CCHCC adsorbed on Ru(10-15) | rev-vdW-DF2 | shortest bond from adsorbate C to surface Ru: 1.98 Å | longest C-C bond length within the adsorbate: 1.43 Å | C-H bond length within the adsorbate: 1.10 Å